First-principles data

zinc-blende SiGe in F-43m, (110) surface, 9.8 Å film, hydrogen-capped / HSEsol / electron affinity: 3.30 eV
Ag3PS4 in Pmn21, (100) surface, 11.3 Å film / DFT (PBE) / electron affinity: 3.88 eV
rocksalt KF(001), thickness t = 13.5 Å / DFT (PBEsol) / electron affinity: 0.69 eV
2H-GaSb(11-20), thickness t = 8.8 Å / DFT (PBE) / electron affinity: 3.83 eV; vs observed: GaSb (F-43m): electron affinity = 4.06 eV (approximate value)
ordered In₀.₅Ga₀.₅P(11-20) in #156, thickness t = 10.0 Å / r²SCAN+D3(BJ) / electron affinity: 3.81 eV
GeTe, (11-20)-oriented film, about 13 Å thick, with tin in place of the outermost germanium / r2SCAN meta-GGA / electron affinity: 3.89 eV
Ga₂InSe₂S, atomically thin sheet / DFT (PBEsol) / electron affinity: 4.00 eV
ordered In₀.₅Ga₀.₅N(11-20) in #156, thickness t = 10.1 Å / HSE06@PBE / electron affinity: 4.43 eV
SiO₂, (10-10)-oriented film, about 7 Å thick, with sulfur in place of the outermost oxygen / DFT (PBEsol) / electron affinity: 5.20 eV
InGaSe2 in P3m1, sheet, 1 layer / PBE+D3(BJ) (remark: doubtful) / electron affinity: 4.24 eV
HfSnO₃ in #148, atomically thin sheet, layer number N = 1 / rev-vdW-DF2 / electron affinity: 2.13 eV
Al₂O₃(11-20) in #160, thickness t = 6.0 Å / DFT (PBEsol) / electron affinity: 2.70 eV; vs observed: Al2O3 (phase not stated): electron affinity = 1.92 eV